Computed values

r2SCAN + SOC predicts that free carriers (electrons) in Bi2TiO5 [Cmc21] has a Seebeck coefficient α for a doping density of 1e+18/cm³ at 600 K of -552 uV/K, a Seebeck coefficient α for a doping density of 1e+19/cm³ at 600 K of -356 uV/K, a Seebeck coefficient α for a doping density of 1e+20/cm³ at 600 K of -174 uV/K and a Seebeck coefficient α for a doping density of 1e+21/cm³ at 600 K of -47 uV/K.

r2SCAN predicts that In3AsS3 [Cm] (remark: signs depend on the cell's orientation) has a second-harmonic generation coefficient d11 of 38.3 pm/V, a second-harmonic generation coefficient d32 of -26.5 pm/V, a second-harmonic generation coefficient d13 of -17.9 pm/V, a second-harmonic generation coefficient d31 of 15.3 pm/V, a second-harmonic generation coefficient d12 of 9.02 pm/V and a second-harmonic generation coefficient d33 of 8.34 pm/V.